Computed values

Formula; Space group; Theory; Remark; Total magnetic moment per atom [μB/atom]
Lu2FeGa8; P4/mmm; r2SCAN meta-GGA; -; 0.00
NbVMoO8; P1; r2SCAN meta-GGA; -; 0.00
HgWSe2; P-6m2; r2SCAN+rVV10; -; 0.00
Li4MgF6; C2; HSE06 hybrid DFT; -; 0.00
HoMgCu2Zn2; Imm2; r2SCAN meta-GGA; 4f moments left out; 0.00
Li2ZnAl; F-43m; DFT (PBE); -; 0.00
Na2NiMnO4; Imma; r2SCAN meta-GGA; -; 0.12
CeTc2P2; I4/mmm; DFT (PBE); -; 0.00